DFT results

With r2SCAN+rVV10, we obtain for orthorhombic KBr·H2O (Pmma, #51) a quadrupole coupling size (O) of 8.80 MHz, a highest NQR line (O) of 2.40 MHz, a field gradient Vzz (H) of 3.80 ×10²¹ V/m², a field gradient's asymmetry (H) of 0.12, a quadrupole coupling size (H) of 0.263 MHz and a highest NQR line (H) of 0.205 MHz. With r2SCAN, we obtain for NbCoGa (P-62m) a quadrupole coupling size (Ga) of 23.7 MHz and a highest NQR line (Ga) of 12.0 MHz. With r2SCAN, we obtain for Sc2ZrFe (Cmcm) a quadrupole coupling size (Zr) of 21.6 MHz, a highest NQR line (Zr) of 5.91 MHz, a field gradient Vzz (Fe) of 1.57 ×10²¹ V/m² and a field gradient's asymmetry (Fe) of 0.16. Calculations on CrNiRh2 (P4/mmm) with r2SCAN yield a quadrupole coupling size (Ni) of 7.42 MHz, a highest NQR line (Ni) of 3.71 MHz, a field gradient Vzz (Rh) of -2.83 ×10²¹ V/m² and a field gradient's asymmetry (Rh) of 0.98.